First-principles data

HfZr$_{2}$TiO$_{8}$ in Pm, No. 6, +3% (001) biaxial strain, out-of-plane dimension fixed by DSH -> theoretical E$_{g}$^dir 7.176 eV